First-principles data

LiCl (lithium chloride), (110) film, ~12 Å thick, outermost Li replaced by Ag by HSE06 => computed smallest direct gap 3.491 eV
La2OS2 (Cmc21) by HISS+SOC => computed smallest direct gap 3.592 eV
Ca5S4Se (C2/m), (010) surface, 4.0 Å film by HSE12s => computed smallest direct gap 3.558 eV
CaCO3 (calcium carbonate) (No. 2) by LDA => computed smallest direct gap 4.898 eV
K2Ag2GeSe4 (001) surface (No. 70), 10.7 Å thick by rSCAN => computed smallest direct gap 2.076 eV
FrCuAs (110) surface (No. 12), 11.9 Å thick by HSE06 => computed smallest direct gap 0.441 eV
InRhBr6 (No. 5), sheet, thickness of 2 layers by vdW-DF-cx => computed smallest direct gap 1.623 eV
Ba2PI (R-3m), (11-20) surface, 9.4 Å film by HSE06 => computed smallest direct gap 1.903 eV
GaAl2As3 (No. 36) by HSE06 => computed smallest direct gap 2.123 eV
CsZnAs (C2/m) by HSE06 => computed smallest direct gap 1.669 eV
ordered Ga0.2Al0.8P0.2As0.8 (No. 8) by HSE06 => computed smallest direct gap 2.079 eV
Ta2SnO6 (No. 12) by PBEsol => computed smallest direct gap 2.614 eV
Ba5Bi2O2 (010) surface (No. 12), 11.1 Å thick by HISS => computed smallest direct gap 0.396 eV
MgGa2GeO6 (010) surface (No. 15), 10.4 Å thick by HSE06 => computed smallest direct gap 3.781 eV
Ba2ThAg2Se5 (010) surface (No. 12), 8.7 Å thick by PBEsol => computed smallest direct gap 1.218 eV
CdZn2S3 (10-10) surface (No. 157), 11.7 Å thick by r2SCAN => computed smallest direct gap 2.559 eV
ScTaO4 (scandium tantalate) (No. 4), (001) face, 10.3 Å thick by r2SCAN => computed smallest direct gap 3.779 eV
LaSeO3F (010) surface (No. 11), 14.7 Å thick by PBEsol (remark: doubtful: the cells may differ in a second way, such as a distortion that only some of them made, so their differences needn't come from the stated change) => computed smallest direct gap 4.002 eV
InGa4AlSb6 (010) surface (No. 8), 13.1 Å thick by HSE06 => computed smallest direct gap 1.620 eV
CdZn4Se2Te3 (Cm), (010) surface, 6.3 Å film by HISS => computed smallest direct gap 2.893 eV
NaLiZnSe2 (001) surface (No. 12), 7.9 Å thick by HISS => computed smallest direct gap 3.133 eV
celestite (strontium sulfate), (001) face, 10.3 Å thick by HSE06 => computed smallest direct gap 6.834 eV
Ga3Al2N2P3 (I-4m2), (100) surface, 7.2 Å film by HSE12s (remark: doubtful: the cells may differ in a second way, such as a distortion that only some of them made, so their differences needn't come from the stated change) => computed smallest direct gap 1.311 eV
B4PAsSb2 (No. 160) by HSE06 => computed smallest direct gap 2.007 eV, hole mass (harmonic mean over directions) 0.232 m_e
CuBiO3 (001) surface (No. 14), 12.6 Å thick by r2SCAN+D3(BJ)-ATM => computed smallest direct gap 0.728 eV
ordered InP0.2As0.4Sb0.4 (No. 44) by HISS+SOC => computed smallest direct gap 0.416 eV
BaMg2S3 (Immm), (010) surface, 7.7 Å film by r2SCAN => computed smallest direct gap 1.947 eV
TiMnCoGe (No. 216) by optPBE-vdW (remark: doubtful: the gap is so narrow that the bands may be crossed or inverted) => computed smallest direct gap 0.142 eV
Zn2OS (No. 122) by PBEsol => computed smallest direct gap 1.165 eV
MgC2 (magnesium acetylide) (No. 136), (100) face, 3.9 Å thick by HISS => computed smallest direct gap 5.460 eV
Hg2SeTe (Pmn21), (100) surface, 9.0 Å film by r2SCAN => computed smallest direct gap 0.907 eV
Cu2HgSiS2Se2 (Fmm2), (110) surface, 11.1 Å film by HSE06 => computed smallest direct gap 0.936 eV